DFT results

InCuAuCo in No. 216; DFT-PBE (remark: doubtful); spin polarisation near the Fermi level: -43.62 %; max. atomic spin moment m_s: 0.724 μB
MoNb₂TiN₄ in No. 187, neutral V_{Nb}, 32-atom cell; DFT-PBE; spin polarisation near the Fermi level: -1.43 %
Fe5CoNi2 in Cmm2, (010) surface, 3.8 Å film; vdW-DF-cx (remark: doubtful); spin polarisation near the Fermi level: -59.89 %
C14 Laves phase TiFe2 in P63/mmc, Mo substituting for Fe (site 2 of 2), 4.17% Mo; DFT-PBE; spin polarisation near the Fermi level: -9.05 %; M_tot per cell: 28.64 μB; max. atomic spin moment m_s: 1.649 μB
RuCePO in No. 129; DFT-PBEsol; spin polarisation near the Fermi level: 58.67 %; max. atomic spin moment m_s: 0.483 μB
Heusler TiCo2Sn in Fm-3m, Ni substituting for Co, 25% Ni; DFT-PBE (remark: doubtful: the average over energy may be far from the value at the Fermi level itself, and can even change the other way); spin polarisation near the Fermi level: -12.00 %
HgPd, slab cut parallel to the (110) plane, about 11 Å thick, with Fe for the outermost Hg; DFT (LDA); spin polarisation near the Fermi level: -76.97 %; max. atomic spin moment m_s: 3.164 μB
(110)-oriented B2 FeCo surface, 5.9 Å film; DFT-PBE (remark: doubtful); spin polarisation near the Fermi level: -53.42 %
IrCoW in No. 74; rVV10 (remark: doubtful: the result may owe much to the strain of another method's geometry); spin polarisation near the Fermi level: -22.71 %; max. atomic spin moment m_s: 0.791 μB
Heusler Co₂MnGe, Ni_{Co}, 6.25% Ni; DFT-PBE (remark: doubtful: the average over energy may be far from the value at the Fermi level itself, and can even change the other way); spin polarisation near the Fermi level: 50.13 %
(010)-oriented NiFe₄ surface in No. 69, 4.0 Å film; DFT-PBE (remark: doubtful); spin polarisation near the Fermi level: -65.38 %
(111)-oriented L12 FeNi₃ surface, 6.0 Å film; DFT (LDA) (remark: doubtful); spin polarisation near the Fermi level: -55.23 %
double perovskite MoMnBa₂O₆ in No. 225, Rb_{Ba}, 25% Rb; LAK (remark: doubtful: the average over energy may be far from the value at the Fermi level itself, and can even change the other way); spin polarisation near the Fermi level: 90.64 %
(010)-oriented Cu₂NiPt surface in No. 8, 5.3 Å film; BLYP (remark: doubtful); spin polarisation near the Fermi level: -67.40 %
MnFeNi2 in I-4m2, (100) surface, 3.5 Å film; DFT-PBEsol (remark: not the ground state); spin polarisation near the Fermi level: -61.56 %; max. atomic spin moment m_s: 3.737 μB
IrAg₂Mn₉N₃ in No. 164; DFT-PBE; spin polarisation near the Fermi level: 14.29 %; max. atomic spin moment m_s: 2.869 μB; mixing enthalpy with respect to Pm3̄m Mn₃IrN and Pm3̄m Mn₃AgN: -5.487 meV atom⁻¹
(001)-oriented Co₄Ir surface in No. 12, 5.4 Å film; DFT-PBE; spin polarisation near the Fermi level: -45.08 %; max. atomic spin moment m_s: 1.814 μB
Cr₂Ti₃N₅ in No. 12; optB86b-vdW; spin polarisation near the Fermi level: -6.97 %; max. atomic spin moment m_s: 2.029 μB
(112̄0)-oriented AgNi surface in No. 187, 5.4 Å film; DFT-PBEsol; spin polarisation near the Fermi level: -70.76 %
(111)-oriented L12 Pd₃Co surface, 8.9 Å film; AM05; spin polarisation near the Fermi level: -73.64 %; max. atomic spin moment m_s: 2.147 μB
(110)-oriented PdCoFe₂ surface in No. 123, 3.8 Å film; DFT-PBEsol (remark: doubtful); spin polarisation near the Fermi level: -59.48 %
gold, slab cut parallel to the (111) plane, about 9 Å thick, with Mo for the outermost Au; DFT-PBE; spin polarisation near the Fermi level: 16.49 %; max. atomic spin moment m_s: 0.234 μB
indium, slab cut parallel to the (001) plane, about 7 Å thick, with Fe for the outermost In; DFT-PBEsol; spin polarisation near the Fermi level: -39.67 %; max. atomic spin moment m_s: 2.633 μB
Fe3Ge in Pm-3m, (111) surface, 4.1 Å film; DFT-PBEsol (remark: doubtful); spin polarisation near the Fermi level: -61.23 %
IrCo, (001) film, about 9 Å thick ({311} on the underlying cubic axes), with Ru for the outermost Ir; DFT-PBEsol; spin polarisation near the Fermi level: -9.42 %; max. atomic spin moment m_s: 1.228 μB
L11 NiCu in R-3m; DFT-PBEsol (remark: doubtful); spin polarisation near the Fermi level: -16.79 %; max. atomic spin moment m_s: 0.183 μB
(112̄0)-oriented alpha-sodium ferrite surface, 7.6 Å film; DFT-PBE (remark: not the ground state; doubtful); spin polarisation near the Fermi level: -74.21 %; max. atomic spin moment m_s: 3.757 μB
Fe3Co2Ni in P4/mmm, (110) surface, 6.1 Å film; DFT-PBE (remark: doubtful); spin polarisation near the Fermi level: -52.35 %
(112̄0)-oriented CuCo surface in No. 187, 7.4 Å film; DFT-PBE (remark: doubtful); spin polarisation near the Fermi level: -72.40 %
NiCo₄Y in No. 65; DFT-PBEsol; spin polarisation near the Fermi level: -67.25 %; max. atomic spin moment m_s: 1.583 μB; mixing enthalpy with respect to P6/mmm YNi₅ and P6/mmm YCo₅: 8.485 meV atom⁻¹
L12-ordered PtFe₃, Pb_{Pt}, 1 in 8; DFT-PBEsol (remark: doubtful); spin polarisation near the Fermi level: -40.75 %
(110)-oriented AlCuCo surface in No. 216, 9.7 Å film; WC (remark: doubtful: the run may have ended in a false, metastable or unconverged electronic or spin state); spin polarisation near the Fermi level: -42.52 %